First-principles data

Zr-O bond breaking by H₃PO₄(aq) in ZrO₂ modeled as a Zr(OH)₃-OZr(OH)₃ cluster, no extra explicit H2O, [etchant] = 1 M, pathway where the new group coordinates to the metal first
functional: PBE0-D3(BJ)/SMD//B3LYP-D4
remark: this method missed its lab check; in ωB97M-V/SMD it lies below a neighboring minimum, so is no barrier from that side; includes the metal's uptake of water; the metal may hold too few waters; forms with a further bridge, which can be much lower, were left out
Gibbs free energy of the first transition state (Zr-O bond formation) relative to the separated reactants at 25 °C: -32.6 kJ/mol
TS2 free energy referenced to the free reactants (H-transfer step, T = 25 °C): -34.1 kJ/mol

the aqueous cleavage of the In-N bond of In(OH)F(H2O)-NHIn(OH)2(H2O) (a cluster model of InN) by HCl, 3 further explicit waters, etchant at 1 mol/L, its parts already together, a path on which the metal first binds the new group
functional: ωB97M-V/SMD//B3LYP-D4
remark: this method missed its lab check; the vibrations don't confirm a saddle; includes the metal's uptake of water; the metal may hold too few waters; forms with a further bridge, which can be much lower, were left out
Gibbs free energy of the first transition state (In-Cl bond formation) relative to the separated reactants at 25 °C: -78.9 kJ/mol

rupture of the Si–N linkage upon OH⁻ attack on SiF₃–N(SiH₃)₂ (a molecular model of silicon nitride) in aqueous media, explicit solvation by 6 further H2O, 1 mol dm⁻³ etchant, by an associative mechanism
functional: LC-ωPBE-D3(BJ)/SMD//B3LYP-D4
remark: this method missed its lab check; no saddle was found, so a constrained structure stands in for it
G(TS1) − ΣG(isolated reactants) at 25 °C (Si–O bond formation and 2 H transfers): 32.1 kJ/mol

H₂O₂ oxidation of the Si–H bond of the Si model cluster Si(SiH₃)₂(OH)–H in water, microsolvated by 3 additional H2O, c(etchant) = 1 mol/L, oxidation in multiple steps
functional: ωB97M-V/SMD//B3LYP-D4
remark: this method missed its lab check; in ωB97M-V/SMD it lies below a neighboring minimum, so is no barrier from that side
Gibbs energy of activation for TS1 measured from the separated reactants (Si-O formation and H transfer, 25 °C): 70.0 kJ/mol

Si–O bond cleavage in SiH₂(OSiH₃)–OSiH₃ (hydrogen silsesquioxane cluster model) by F⁻ in aqueous solution, explicit solvation by 3 further H2O, 1 mol dm⁻³ etchant, by an associative mechanism
functional: r2SCAN-D4/SMD//B3LYP-D4
remark: this method missed its lab check; no saddle was found, so a constrained structure stands in for it
Gibbs free energy of the first transition state (Si-F bond formation) relative to the separated reactants at 25 °C: 45.0 kJ/mol
free energy of the second transition state (Si–O bond breaking) relative to the isolated reactants at 25 °C: 60.6 kJ/mol

the aqueous cleavage of the Si-O bond of Si(OH)3-OAs(OH)2 (a cluster model of arsenic-doped oxide) by H3PO4 with H3O⁺, 3 further explicit waters, etchant at 1 mol/L, its parts already together, associative path
functional: ωB97M-V/SMD//B3LYP-D4
remark: this method missed its lab check
Gibbs energy of activation for TS1 measured from the separated reactants (Si-O formation and H transfer, 25 °C): 45.9 kJ/mol
ΔGIM relative to the sum of the isolated reactants (adduct intermediate, T = 25 °C): 31.8 kJ/mol
Gibbs free energy of TS2 (Si–O bond cleavage with 2 H transfers) relative to the separated reactants at 25 °C: 58.3 kJ/mol
relative free energy of the product complex (PC) at 25 °C, with the sum of the isolated reactants set to zero: 13.3 kJ/mol

the aqueous cleavage of the Si-O bond of Si(OH)3-OH by water, 6 further explicit waters, in pure water, associative path
functional: PBE0-D3(BJ)/SMD//B3LYP-D4
remark: this method missed its lab check; in ωB97M-V/SMD it lies below a neighboring minimum, so is no barrier from that side
Gibbs energy of activation for TS1 measured from the separated reactants (Si-O formation and H transfer, 25 °C): 64.3 kJ/mol

aqueous cleavage of the Si-Si bond of SiH₃-SiH₃ (a cluster model of silicon) by water, associative pathway in pure water, 4 extra explicit H2O
functional: LC-ωPBE-D3(BJ)/SMD//B3LYP-D4
remark: this method missed its lab check; in ωB97M-V/SMD it lies below a neighboring minimum, so is no barrier from that side
G(TS1) − ΣG(isolated reactants) at 25 °C (Si–O bond formation and 2 H transfers): 114.1 kJ/mol

cleavage of the Ge-H bond of Ge(GeH₃)₃-H (a cluster model of germanium) by OH⁻ with N(CH₃)₄⁺ in aqueous solution, adduct-free direct pathway, 1 M etchant as a preformed complex, 3 added explicit waters
functional: r2SCAN-D4/SMD//B3LYP-D4
remark: this method missed its lab check; no saddle was found, so a constrained structure stands in for it; in ωB97M-V/SMD it lies below a neighboring minimum, so is no barrier from that side
Gibbs free energy change from the isolated reactants to the first transition state, where the germanium–oxygen bond forms and the germanium–hydrogen bond breaks, at 25 °C: 114.9 kJ/mol

the aqueous cleavage of the Si-O bond of SiF3-OSiH3 (a cluster model of SiO2) by F⁻, 2 further explicit waters, etchant at 1 mol/L, associative path
functional: ωB97M-V/C-PCM//B3LYP-D4
remark: this method missed its lab check; no saddle was found, so a constrained structure stands in for it
Gibbs free energy of the first transition state (Si-F bond formation) relative to the separated reactants at 25 °C: 28.9 kJ/mol

reaction of SiH₂F-SiH₃ (a silicon cluster model) with H₃O⁺ in water that hydrolyzes the Si–Si bond, explicit solvation by 3 further H2O, 1 mol dm⁻³ etchant, by an associative mechanism
functional: DLPNO-CCSD(T)/CBS//B3LYP-D4 plus ωB97M-V/SMD solvation
remark: this method missed its lab check; no saddle was found, so a constrained structure stands in for it; probably too high, as the hydronium must stay beside the bond
Gibbs free energy of the first transition state (Si-O bond formation) relative to the separated reactants at 25 °C: 56.1 kJ/mol

HF₂⁻ attack on the Si-Si bond of SiF₃-SiH₂CH₃ in aqueous solution (carbon-doped silicon cluster model), explicit solvation by 3 further H2O, 1 mol dm⁻³ etchant, by an associative mechanism
functional: ωB97M-V/C-PCM//B3LYP-D4
remark: this method missed its lab check
Gibbs free energy of the first transition state (Si-F bond formation) relative to the separated reactants at 25 °C: 22.8 kJ/mol
relative Gibbs energy of intermediate 1 (adduct, 25 °C, separated reactants = 0): -8.2 kJ/mol
ΔG(separated reactants → TS2) for Si–F bond formation with transfer of H at 25 °C: 21.0 kJ/mol
relative Gibbs energy of the adduct INT2 (25 °C, separated reactants as zero): 20.0 kJ/mol
Gibbs energy of the third transition state relative to the separated reactants (Si-Si breaks and 2 H transfers, 25 °C): 80.4 kJ/mol
relative free energy of the product complex (PC) at 25 °C, with the sum of the isolated reactants set to zero: -149.4 kJ/mol

wet chemical oxidation of the Ga-P bond in GaP (cluster model Ga(OH)₂(H₂O)-PH₂) by aqueous Cl₂, microsolvated by 3 additional H2O, c(etchant) = 1 mol/L, oxidation in multiple steps
functional: LC-ωPBE-D3(BJ)/SMD//B3LYP-D4
remark: this method missed its lab check; no saddle was found, so a constrained structure stands in for it; includes the metal's uptake of water; the metal may hold too few waters
Gibbs energy of the first transition state relative to the separated reactants, P-Cl forms and Cl-Cl breaks, 25 °C: -6.4 kJ/mol

wet chemical oxidation of the Al-As bond in AlAs (cluster model Al(OH)₂(H₂O)-AsH₂) by aqueous Br₂, microsolvated by 3 additional H2O, c(etchant) = 1 mol/L, oxidation in multiple steps
functional: r2SCAN-D4/SMD//B3LYP-D4
remark: this method missed its lab check; no saddle was found, so a constrained structure stands in for it; in ωB97M-V/SMD it lies below a neighboring minimum, so is no barrier from that side; includes the metal's uptake of water; the metal may hold too few waters
Gibbs energy of the first transition state relative to the separated reactants, As-Br forms and Br-Br breaks, 25 °C: 0.4 kJ/mol
Gibbs energy of the As–O bond-forming transition state (TS2) at 25 °C measured from the reactants at infinite separation: -206.3 kJ/mol

the aqueous cleavage of the Si-O bond of Si(OH)3-OSi(CH3)3 (a cluster model of a silylated oxide or low-k film) by water, 3 further explicit waters, in pure water, associative path
functional: ωB97M-V/C-PCM//B3LYP-D4
remark: this method missed its lab check; in ωB97M-V/SMD it lies below a neighboring minimum, so is no barrier from that side
G(TS1) − ΣG(isolated reactants) at 25 °C (Si–O bond formation and 2 H transfers): 103.2 kJ/mol
TS2 free energy referenced to the free reactants (H-transfer step, T = 25 °C): 99.8 kJ/mol
Gibbs free energy change from the isolated reactants to transition state 3 (silicon–oxygen bond scission) at 25 °C: 78.5 kJ/mol

water attack on a Si(OH)₃-CH₂Si(OH)₃ cluster representing SiC or SiCO with Si–C bond rupture in aqueous medium, associative pathway in pure water, 3 extra explicit H2O
functional: ωB97M-V/SMD//B3LYP-D4
remark: this method missed its lab check; in ωB97M-V/SMD it lies below a neighboring minimum, so is no barrier from that side
G(TS1) − ΣG(isolated reactants) at 25 °C (Si–O bond formation and 2 H transfers): 98.3 kJ/mol